DFT results

## zinc monoxide [P6₃mc], Cd substituting for Zn at an undissociated basal screw dislocation, Burgers vector 1/3⟨11-20⟩, line along ⟨11-20⟩, core structure: shuffle set, in the middle of a six-membered ring, one defect per 12.9 Å of line
r²SCAN results
nearest-neighbor distance of Cd at the dislocation core, charge state 0: 2.19 Å
q_Löwdin(Cd) at the dislocation core, defect charge q = 0: 1.42 e
separation between the most favourable binding site and the centre of the dislocation core in charge state 0: 1.2 Å
ΔV/V (Voronoi) of its most favorable site in the clean core (q = 0): -0.4 %

## an extra Cd atom in porous organosilicate glass (SiCOH) with two methyl groups to three Si, charge +1, mean over cells' lowest sites
r²SCAN results
remark: this method missed its lab check; the glass is a bond-switching model
nearest-neighbour distance from Cd: 2.49 Å

## gallium mononitride [P6₃mc], Cd substituting for Ga at an undissociated basal screw dislocation, Burgers vector 1/3⟨11-20⟩, line along ⟨11-20⟩, core structure: shuffle set, in the middle of a six-membered ring, one defect per 12.7 Å of line
r²SCAN results
nearest-neighbor distance of Cd at the dislocation core, charge state -1: 2.21 Å
q_Löwdin(Cd) at the dislocation core, defect charge q = -1: 1.54 e
separation between the most favourable binding site and the centre of the dislocation core in charge state -1: 1.3 Å
ΔV/V (Voronoi) of its most favorable site in the clean core (q = -1): 2.1 %